Crystal, Symmetry, Functional, Volume [Å³/atom]
Co6Cu, Cmcm, SevenNet-l3i5 (machine-learned potential), 11